r2SCAN meta-GGA gives the (010) facet of orthorhombic Zr₆C₂O (Pnnm, #58) (film 11.3 angstroms in thickness) a DOS near EF (about ±0.2 eV) of 0.782 states/eV per atom.
r2SCAN meta-GGA predicts that orthorhombic InAl₂N₃ (Imm2, #44) has an atomic volume of 11.9 Å³/atom.
r2SCAN meta-GGA predicts that a Sc_K center in rhombohedral KNbO₃ (R3m, #160) (1 of 7 replaced) has a length of lattice vector a of 5.676 Å, a c lattice constant of 6.952 Å and a volume change per atom of -0.744 %.
MACE-MPA-0 (machine-learned potential) gives orthorhombic ZrInSb₂ (Amm2, #38) an atomic volume of 25.1 Å³/atom.
HISS gives a neutral V_Pd center in monoclinic Ca₃Pd₂Ag₇ (C2/m, #12) (calculated in a cell of 36 atoms) a DOS near EF (about ±0.4 eV) of 0.320 states/eV per atom.
r2SCAN meta-GGA predicts that triclinic SrAs₂Se₃S (P1, #1) has a vt (polycrystal) of 1.451 km s⁻¹ and a θD^el of 157.4 K.
r2SCAN meta-GGA predicts that the (110) facet of L21 TiCo₂Si (film 6.0 angstroms in thickness) has an electron work function of 4.36 eV.
WC gives K2Zn2ScInCl12 (C2) (remark: doubtful: it includes the strain energy of another functional's geometry) a formation enthalpy of -1.66 eV/atom.
HSE06 hybrid DFT gives MgZr3N (Pm-3m) a DOS near EF (about ±0.4 eV) of 0.428 states/eV per atom.
HSE06 hybrid DFT predicts that a neutral Cd_La center in trigonal LaAgCdP₂ (P3m1, #156) (45-atom supercell, referenced to the pure elements) (remark: doubtful: it includes the strain energy of another functional's geometry) has an E_f of 5.09 eV.
HSE06 hybrid DFT gives a Cd_Sn center in hexagonal Ti₃Sn (1 of 6 replaced) (remark: doubtful: it includes the strain energy of another functional's geometry) an energy of substitution of 1.38 eV.
PET-OMat-S (machine-learned potential) predicts that Li2HfZr3N6 (Cm) has a vt (polycrystal) of 3.269 km s⁻¹ and a θD^el of 475.1 K.
DFT-LDA predicts that the (110) facet of tetragonal BeH₂ (I-42d, #122) (film 13.9 angstroms in thickness) has a theoretical minimum direct band gap of 5.185 eV.
BEEF-vdW gives the (110) facet of full-Heusler MnCo₂Al (film 9.9 angstroms in thickness) a magnetic moment per atom of 1.08 μ_B/atom.
vdW-DF3-opt1 gives tetragonal ScRhNi₂B (P4/mmm, #123) a DOS near EF (about ±0.4 eV) of 0.624 states/eV per atom.
WC gives the (100) facet of monoclinic Ti₂Pt₃Zn (C2/m, #12) (film 4.1 angstroms in thickness) (remark: doubtful: it includes the strain energy of another functional's geometry) a γ_surf of 1.97 J m-2.
HSE06 hybrid DFT predicts that the (010) facet of orthorhombic HfCo₆Ga₅ (Cmmm, #65) (film 6.1 angstroms in thickness) (remark: doubtful) has an electron work function of 4.59 eV.
AM05 predicts that a Zn_In center in tetragonal Sr₂MgIn₂ (P4/mbm, #127) (1 of 12 replaced) (remark: doubtful: it includes the strain energy of another functional's geometry) has an energy of substitution of 0.87 eV.
HSE06 hybrid DFT predicts that rhombohedral CaRuO₃ (R-3c, #167) (remark: doubtful: it includes the strain energy of another functional's geometry) has a formation enthalpy of -1.85 eV/atom.
r²SCAN+D3(BJ) gives a nanosheet of monoclinic PbCdI₄ (C2/m, #12) (2 monolayers) an ionization potential of 6.34 eV.
r²SCAN+SOC gives triclinic YRuAl₁₁ (P-1, #2) a DOS near EF (about ±0.4 eV) of 0.386 states/eV per atom.
r²SCAN+SOC gives the (10-10) facet of hexagonal TaAs (P6₃/mmc, #194) (film 11.6 angstroms in thickness) a DOS near EF (about ±0.2 eV) of 0.522 states/eV per atom.
DFT (PBEsol) predicts that monoclinic VSn₃S₆Se₂ (Cm, #8) has a DOS near EF (about ±0.4 eV) of 0.399 states/eV per atom, a spin polarization around the Fermi energy of 42.78 % and a largest on-site spin moment of 0.727 μ_B.
r2SCAN meta-GGA gives the (001) facet of orthorhombic VFePt₂ (Pmmn, #59) (film 9.4 angstroms in thickness) (remark: doubtful) an electron work function of 5.01 eV.